| compound | space group | method | absorptive part of the interband relative permittivity at 3 eV | absorptive part of the interband relative permittivity at 5 eV |
|---|---|---|---|---|
| TiPd3Au4 | Immm | r2SCAN | 14 | 5.4 |